Calculations on an In atom (bonded to 6 O at 2.10 to 2.33 Å) in amorphous In-Ga oxide (In:Ga = 2:1) (defect-free, quenched sample 4) with HSE06 on r2SCAN geometries (remark: such values missed their lab check, which had only other elements; a learned potential made the glass) yield a ¹¹⁵In quadrupolar coupling constant C_Q of -156 MHz. Calculations on an In atom (bonded to 5 O; 3.04 Å from the defect) at interstitial H (charge +1; as a hydroxyl; nearest metals In at 2.6 Å, In at 2.7 Å, In at 3.0 Å, In at 3.1 Å and In at 3.1 Å) in a-InZnO (In:Zn = 2:1) with HSE06 on r2SCAN geometries (remark: such values missed their lab check, which had only other elements; a learned potential made the glass; includes a lasting rearrangement of the glass) yield a ¹¹⁵In quadrupolar coupling constant C_Q of 183 MHz. With DFT-r2SCAN, we obtain for an In atom (with a share of the trapped electrons; neighbours O at 2.08, 2.13 and 2.18 Å; nearest metal In at 2.92 Å; 1.67 Å from the defect) at an O vacancy (charge 0; the missing O was bonded to 4 In; nearest metals In at 1.7 Å, In at 2.1 Å, In at 2.1 Å, In at 2.3 Å and Ga at 3.3 Å) in amorphous phase of In-Ga-Zn-O with 3:2:1 cation stoichiometry (remark: such values missed their lab check, which had only other elements; a learned potential made the glass) a ¹¹⁵In quadrupolar coupling constant C_Q of -208 MHz and a η (EFG) of 0.61. With HSE06 on r2SCAN geometries, we obtain for an In atom (bonded to 6 O; 3.16 Å from the defect) at an O vacancy (charge +2; the missing O was bonded to 2 In and 1 Ga; nearest metals In at 1.9 Å, In at 2.3 Å, Ga at 2.6 Å, Ga at 3.1 Å and In at 3.2 Å) in amorphous In-Ga oxide (In:Ga = 1:1) (remark: such values missed their lab check, which had only other elements; a learned potential made the glass) a ¹¹⁵In quadrupolar coupling constant C_Q of 244 MHz.